Calculated properties

With optB88-vdW, we obtain for Pd2Se3S [No. 7] (remark: doubtful) a mean density of states in a window of roughly ±0.4 eV centred on E_F of 0.230 states/eV per atom. With r2SCAN+rVV10, we obtain for an As atom occupying a Se lattice site (site 3 of 3) in Ti2Se3Te [No. 156] (sublattice concentration 1/12) a mean density of states in a window of roughly ±0.4 eV centred on E_F of 0.534 states/eV per atom. With PBEsol, we obtain for a Si atom occupying a Ga lattice site in AlGaAu [No. 119] (+4.5% (001) epitaxial strain, dopant fraction 1/8) a mean density of states in a window of roughly ±0.4 eV centred on E_F of 0.293 states/eV per atom. With revTPSS, we obtain for Au substituting for Pd in Pt3PdSi2 [C222] (1 in 4) a mean density of states in a window of roughly ±0.4 eV centred on E_F of 0.294 states/eV per atom. With r2SCAN+rVV10, we obtain for InAgAu3 [No. 156] (remark: doubtful) a mean density of states in a window of roughly ±0.4 eV centred on E_F of 0.365 states/eV per atom. With rev-vdW-DF2, we obtain for SnTiSe4 [No. 10] a mean density of states in a window of roughly ±0.4 eV centred on E_F of 0.368 states/eV per atom. Calculations on a P atom occupying a S lattice site (site 1 of 3) in Zr2S3Te [No. 156] (+3% biaxial strain in the (0001) plane (indexed on the ordered cell), 8.33% P doping) with PBE+D3(BJ) yield a mean density of states in a window of roughly ±0.4 eV centred on E_F of 0.389 states/eV per atom. With PBE, we obtain for MoFePSb [No. 6] a mean density of states in a window of roughly ±0.4 eV centred on E_F of 0.803 states/eV per atom, a spin polarisation of the electronic states near the Fermi level of -19.57 % and a largest atomic spin magnetic moment of 1.063 Bohr magnetons. Calculations on B2 IrAl [Pm-3m] with r²SCAN (remark: doubtful) yield a mean density of states in a window of roughly ±0.4 eV centred on E_F of 0.228 states/eV per atom. Calculations on a Ga atom occupying an Al lattice site (site 3 of 4) in Al5Cu3 [No. 25] (5% Ga doping) with PBE yield a mean density of states in a window of roughly ±0.4 eV centred on E_F of 0.328 states/eV per atom. Calculations on Si4C3Ge [No. 215] with PBE+D3 (remark: doubtful) yield a mean density of states in a window of roughly ±0.4 eV centred on E_F of 0.116 states/eV per atom. Calculations on Pb substituting for In (11-fold site) in Ni2In3 [P-3m1] (1 in 18) with LDA yield a mean density of states in a window of roughly ±0.4 eV centred on E_F of 0.338 states/eV per atom. With rVV10, we obtain for Sn5C4Ge [No. 8] a mean density of states in a window of roughly ±0.4 eV centred on E_F of 0.228 states/eV per atom. Calculations on a neutral vacancy on the Ge sublattice in AlBaGe [No. 187] (24-site supercell) with PBE yield a mean density of states in a window of roughly ±0.4 eV centred on E_F of 0.632 states/eV per atom. Calculations on Sn substituting for Mg in PtMg2 [Fm-3m] (1 in 16) with PBE yield a mean density of states in a window of roughly ±0.4 eV centred on E_F of 0.357 states/eV per atom. Calculations on TiMoC2 [R-3m] with r²SCAN yield a mean density of states in a window of roughly ±0.4 eV centred on E_F of 0.332 states/eV per atom.